First-principles data

1. Li2O3 [Pn-3m], at the lattice parameters of Ag2O3: DFT-PBE (remark: doubtful) electronic density of states near the Fermi level (within about 0.2 eV) 0.786 states/eV per atom
2. Mo2TaTi [P4/mmm], at the lattice parameters of TiTaRu2: DFT-r2SCAN electronic density of states near the Fermi level (within about 0.2 eV) 1.089 states/eV per atom, average electron speed at the Fermi level 4.909 10⁵ m/s
3. LiNiO2 [C2/m]: DFT-PBEsol (remark: doubtful) electronic density of states near the Fermi level (within about 0.2 eV) 0.235 states/eV per atom, spin polarisation of the electronic states near the Fermi level 98.70 %
4. rhombohedral Sb [R-3m], at 6 GPa: PBE+D3 (remark: doubtful) electronic density of states near the Fermi level (within about 0.2 eV) 0.165 states/eV per atom
5. ScB3N4 [P-6m2], at the lattice parameters of AlB3N4: PBE+D3(BJ) (remark: doubtful) electronic density of states near the Fermi level (within about 0.2 eV) 0.202 states/eV per atom
6. BaSb2 [P2_1/m], (001) plane strained biaxially by +1.5%: DFT-PBEsol electronic density of states near the Fermi level (within about 0.2 eV) 0.172 states/eV per atom, energy relative to the unstrained structure 2.593 meV per atom, average of the two in-plane principal stresses (tension taken as positive) 0.837 GPa
7. ZnGePAs [P3m1], at the lattice parameters of ZnPbPAs: DFT-PBEsol electronic density of states near the Fermi level (within about 0.2 eV) 0.103 states/eV per atom
8. CaRuO3 [I4/mcm], on the lattice of SrRuO3: revPBE electronic density of states near the Fermi level (within about 0.2 eV) 0.521 states/eV per atom, spin polarisation of the electronic states near the Fermi level -46.20 %, maximum local spin moment 1.333 μB